First-principles data

Calculations on o-ZrO2 (Pca2₁, polar) ((111) film at -2% biaxial strain, single domain, axis 1 the long one and 3 along the polarization as counted from fluorite) with r2SCAN+rVV10 (remark: not checked against measurements) yield a stiffness coefficient C44 of 92 GPa, a stiffness coefficient C55 of 101 GPa and a stiffness coefficient C66 of 138 GPa.

With r2SCAN+rVV10, we obtain for o-HfO2 (Pca2₁, polar) ((011) film at -1% biaxial strain, single domain, axis 1 the long one and 3 along the polarization as counted from fluorite) (remark: not checked against measurements) a stiffness coefficient C44 of 100 GPa, a stiffness coefficient C55 of 106 GPa and a stiffness coefficient C66 of 149 GPa.

Calculations on polar orthorhombic (Pca21) ZrO2 with Al on 3.12% of the cation sites, Gd on 3.12% of the cation sites and compensating vacancies on 1.56% of the O sites (stress-free, one quasi-random Zr30AlGdO63 cell, single domain, axis 1 the long one and 3 along the polarization as counted from fluorite) with LDA (remark: not checked against measurements) yield a stiffness coefficient C44 of 77 GPa, a stiffness coefficient C55 of 77 GPa and a stiffness coefficient C66 of 113 GPa.

Calculations on N-doped Pca2₁ ZrO2 with N substituting on 3.12% of the anion sublattice and compensating O vacancies on 1.56% of O sites ((111) film at +2% biaxial strain, Zr32O61N2 cell, single domain, axis 1 the long one and 3 along the polarization as counted from fluorite) with r²SCAN (remark: not checked against measurements) yield a stiffness coefficient C44 of 73 GPa, a stiffness coefficient C55 of 59 GPa and a stiffness coefficient C66 of 92 GPa.

Calculations on polar orthorhombic (Pca21) ZrO2 with Y on 6.25% of the cation sites and Nb on 6.25% of the cation sites ((001) film at +2% biaxial strain, one quasi-random Zr28Y2Nb2O64 cell, single domain, axis 1 the long one and 3 along the polarization as counted from fluorite) with r2SCAN+rVV10 (remark: not checked against measurements) yield a stiffness coefficient C44 of 79 GPa, a stiffness coefficient C55 of 63 GPa and a stiffness coefficient C66 of 94 GPa.

Calculations on vacancy-compensated Sc-doped Pca2₁ HfO2, Sc on 6.25% of cation sites and vacancies on 1.56% of O sites ((111) film at +3% biaxial strain, one quasi-random Hf30Sc2O63 cell, single domain, axis 1 the long one and 3 along the polarization as counted from fluorite) with r²SCAN (remark: not checked against measurements) yield a stiffness coefficient C44 of 73 GPa, a stiffness coefficient C55 of -11 GPa and a stiffness coefficient C66 of 81 GPa.

Calculations on polar orthorhombic (Pca21) Hf0.5Zr0.5O2 with Mg on 3.12% of the cation sites and W on 3.12% of the cation sites (stress-free, one quasi-random Hf15Zr15MgWO64 cell, single domain, axis 1 the long one and 3 along the polarization as counted from fluorite) with r²SCAN (remark: not checked against measurements) yield a stiffness coefficient C44 of 87 GPa, a stiffness coefficient C55 of 80 GPa and a stiffness coefficient C66 of 120 GPa.

With GGA-PBEsol, we obtain for polar orthorhombic Hf0.5Zr0.5O2 (space group 29) with a cation-site Ti fraction of 6.25% ((111) film at -1% biaxial strain, one quasi-random Hf15Zr15Ti2O64 cell, single domain, axis 1 the long one and 3 along the polarization as counted from fluorite) (remark: not checked against measurements) a stiffness coefficient C44 of 85 GPa, a stiffness coefficient C55 of 89 GPa and a stiffness coefficient C66 of 130 GPa.